formula  case  functional  remark  result
w-AlN  (Ti_Al–Sc_Al) defect complex, charge 0, spin 1/2, about Cs symmetry, nucleus: Al with 4 N at 1.88 to 1.91 Å, 3.02 Å from the atom with the most spin  DD-PBE0 on HSE06 geometries  the sign means little, as η is near 1  aluminum-27 nuclear quadrupole coupling eQV_zz/h -2.15 MHz
corundum (Al2O3)  (Zr_Al–Ge_Al) defect complex, charge -1, spin 1/2, about C3 symmetry, nucleus: Al with 6 O at 1.85 to 1.98 Å, 4.75 Å from the atom with the most spin, mean of 3 alike  r²SCAN on HSE06 geometries  -  aluminum-27 nuclear quadrupole coupling eQV_zz/h 2.19 MHz; spin density integrated over the atom's Voronoi cell 0.001 electrons